Formula; Symmetry; Case; Method; Electron affinity [eV]
Ga₂PSb(100) surface; Pmn2₁; 6.2 Å film; GGA-PBE; 4.5
ZrHf₄Se₁₀; C2/m; sheet, 2 layers; LAK; 4.9